Calculated properties

We ran r2SCAN+rVV10 on the reaction SiH2Cl2(g) + H* → SiH2Cl* + HCl(g) (exchange with a surface group; the molecule's Cl atom bonds to the surface group's H atom, and the rest of the molecule stays on the surface) at a surface N atom on H-covered AlN(000$\bar{1}$) surface (H on three of every four top atoms, 1.00 nm² cell) (remark: not checked against measurements) and found that its adsorption energy before reaction (negative if bound) is -1.56 eV, its reaction energy (from the separated reactants to the separated products) is 0.18 eV, its reaction energy (from the separated reactants to the adsorbed products, before desorption) is -0.12 eV and its desorption energy of the gaseous product is 0.29 eV.
We ran DFT-r2SCAN on Zn replacing Si near the interface of an amorphous SiO$_2$ layer on amorphous InGaZnO$_4$ (distance to interface 1 = 5.3 Å, in a-SiO$_2$, O coordination number 4) (remark: one site in one model; shallow levels aren't counted) and found that its stable charge with the Fermi level at the VBM of amorphous InGaZnO4 is 0.00 e and its stable charge with the Fermi level at the CBM of amorphous InGaZnO4 is -1 e.